restructured amorphous Si3N4 surface with F and NH, at a HF coverage of 1.7 nm⁻², surface area of 1.16 nm² per cell | HSE06//r²SCAN+rVV10 (remark: a rebuilt layer, which a real surface needn't reach; one patch of a glass that a learned potential made) | shift of the vacuum level from the unmodified surface (against the potential deep in the slab): -0.37 eV